Q: What does AFQMC give for InAl$_{2}$As$_{2}$Sb in Imm2, no. 44?
A: The cohesive energy per atom is 3.494 eV/atom.

Q: What does HSE give for marcasite FeS$_{2}$ in Pnnm, no. 58 (at 8 GPa)?
A: The theoretical lowest direct band-gap energy E$_{dir}$ is 2.781 eV.

Task: estimate the HSE result for ZrScAu2 in P4mm.
Answer: theoretical electronic band gap 0.00 eV

Q: What does PET-OMat-S (machine-learned potential) give for BaCuInSi$_{2}$ in I$\bar{4}$m2, no. 119 (on the lattice of BaCuAlSi2) (remark: without LO-TO splitting)?
A: The top zone-centre optical mode is 417 cm-1.

Q: What does r2SCAN+rVV10 give for MnPt$_{5}$ in Cmmm, no. 65 (remark: doubtful: it includes the strain energy of another functional's geometry)?
A: The E$_{form}$ is -0.36 eV/atom.

Q: What does DFT-LDA give for Cu$_{2}$CdSiSeTe$_{3}$ in Cm, no. 8?
A: The transverse elastic wave velocity in the polycrystal is 2.058 km/s and the θ$_{D}$ from the mean sound velocity is 233.0 K.

Q: What does GAM give for HfRhNiCu in Pmmm (+0.8% biaxial strain in the (001) plane)?
A: The near-Fermi-level density of states (DOS, window half-width ≈ 0.2 eV) is 0.318 states/eV per atom, the average Fermi velocity is 2.897 10⁵ m/s, the strain energy E$_{s}$ is 1.346 meV/atom and the average of the two in-plane principal stresses (tension taken as positive) is 1.989 GPa.

Q: What does r2SCAN+D3(BJ) give for Sb$_{4}$Se$_{4}$BrCl$_{3}$ in Cm, no. 8?
A: The theoretical density is 4.786 g cm⁻³, the mean NN distance is 2.806 Å, the a-axis lattice constant is 25.83 Å, the b is 3.991 Å, the unit-cell parameter c is 6.909 Å and the conventional unit cell angle β is 105.5 degrees.